Crystal  Case  Method  Remark  net growth per cycle of copper at a deposition temperature of 100 °C [atoms/nm²]  net growth per cycle of copper at a deposition temperature of 200 °C [atoms/nm²]  net growth per cycle of copper at a deposition temperature of 300 °C [atoms/nm²]  net growth per cycle of copper at a deposition temperature of 400 °C [atoms/nm²]
thermal ALD of Cu on Cu(111) from Cu(P(CH3)3)(acac), then O2, then H2  doses: 10 Pa for 2 s then 100 Pa for 10 s then 100 Pa for 10 s, with 5 s purges, acac: acetylacetonate  a mean-field microkinetic model on optB88-vdW//rev-vdW-DF2 (worse than guessing on published processes)  this model missed its lab check; the model has no sink for the precursor's carbon, so any that stays limits growth; saturation is unsure, as dense layers rebuild the surface; unlimited, CVD-like growth from an endless supply of gas, with solid C favoured  2100  75000  3900  690